## CaPdO3 in P6322, neutral native calcium interstitial, 30-atom host supercell
r2SCAN results
net spin magnetization integrated over the cell: 2 μB
largest local magnetic moment (spin contribution): 0.392 μB

## ZrTiSnS6, bromine-for-sulfur substitution (site 1 of 2) in a sheet, 1 in every 24 substituted
LDA results
remark: doubtful
net spin magnetization integrated over the cell: 0.969 μB

## PdN2O6, neutral nitrogen vacancy in a sheet, 36-atom host supercell
PBEsol results
net spin magnetization integrated over the cell: 1 μB
largest local magnetic moment (spin contribution): 0.268 μB

## Ba4SrAu in P21/m, gallium-for-gold substitution, 1 in every 4 substituted
PBEsol results
remark: doubtful: the moment doesn't fit the electron count, so bands are partly filled on this k-mesh
net spin magnetization integrated over the cell: 1.686 μB
largest local magnetic moment (spin contribution): 0.074 μB

## VPt4SSe9 in P3m1, neutral Pt vacancy (site 2 of 4), 45-atom cell
HSE06+D3(BJ) results
remark: doubtful: differences from other cells or methods may come from unequal k-meshes, smearings or other settings
net spin magnetization integrated over the cell: 6.695 μB
largest local magnetic moment (spin contribution): 1.919 μB

## NaAg2InCl6 in R3, cadmium-for-indium substitution, 1 in every 4 substituted
r²SCAN+rVV10 results
remark: doubtful
net spin magnetization integrated over the cell: 0.250 μB
largest local magnetic moment (spin contribution): 0.035 μB

## potassium hexachlorocadmate in R-3c, neutral potassium vacancy (6-fold site), 44-atom host supercell
r²SCAN+rVV10 results
net spin magnetization integrated over the cell: 0.973 μB
largest local magnetic moment (spin contribution): 0.061 μB

## InGa4Al2P7 in R3m, neutral gallium on the phosphorus site (site 4 of 7), 42-atom host supercell
r²SCAN+D4 results
remark: doubtful: the moment doesn't fit the electron count, so bands are partly filled on this k-mesh
net spin magnetization integrated over the cell: 1.746 μB
largest local magnetic moment (spin contribution): 0.263 μB

## ordered In0.25Al0.75P0.5As0.5 in P3m1, sulfur-for-phosphorus substitution (next to 1 Al and 3 In), 1 in every 18 substituted
PBEsol results
remark: doubtful
net spin magnetization integrated over the cell: 0.498 μB
largest local magnetic moment (spin contribution): 0.007 μB

## ordered Mg0.375Cd0.25Zn0.375S in Pm, phosphorus-for-sulfur substitution (site 6 of 8), 1 in every 16 substituted
r2SCAN results
remark: doubtful: the moment doesn't fit the electron count, so bands are partly filled on this k-mesh
net spin magnetization integrated over the cell: 0.778 μB
largest local magnetic moment (spin contribution): 0.251 μB

## magnesium peroxide in Pa-3, tellurium-for-magnesium substitution, 1 in every 16 substituted
r2SCAN results
net spin magnetization integrated over the cell: 2 μB
largest local magnetic moment (spin contribution): 0.185 μB

## Hg2ZnSTe2 in Cm, antimony-for-tellurium substitution (site 2 of 4), 1 in every 12 substituted
r²SCAN+rVV10 results
remark: doubtful
net spin magnetization integrated over the cell: 0.250 μB
largest local magnetic moment (spin contribution): 0.047 μB

## BaPdCl4 in Pbcn, silver-for-palladium substitution, 1 in every 4 substituted
r2SCAN results
net spin magnetization integrated over the cell: 1 μB
largest local magnetic moment (spin contribution): 0.372 μB

## ordered Rb0.5Li0.5AgBr2 in I222, zinc-for-silver substitution, 1 in every 8 substituted
r2SCAN results
net spin magnetization integrated over the cell: 1 μB
largest local magnetic moment (spin contribution): 0.223 μB

## cubic spinel CuRh2O4, sulfur-for-oxygen substitution, 1 in every 16 substituted
PBEsol results
net spin magnetization integrated over the cell: 0.000 μB
largest local magnetic moment (spin contribution): 0.000 μB

## V2CrS4Se2 in P3m1, bromine-for-selenium substitution (site 2 of 2), 1 in every 8 substituted
LDA results
remark: doubtful: the moment doesn't fit the electron count, so bands are partly filled on this k-mesh
net spin magnetization integrated over the cell: 6.128 μB
largest local magnetic moment (spin contribution): 0.769 μB